When the etch step (*Ge)GeF3 → *GeF + GeF2(g) (GeF2 leaving; once the site has reacted with 2 HF) on hydrogen-terminated germanium (111) with one Ge-H bond per top-layer atom (1.25 nm² cell) is calculated with r²SCAN+rVV10, the Ge-F distance at the transition state (a bond that the reaction forms) is 2.92 Å, the scissile Ge–F bond length in the transition structure is 1.86 Å and the TS bond distance of the Ge–Ge bond cleaved in the reaction is 3.54 Å.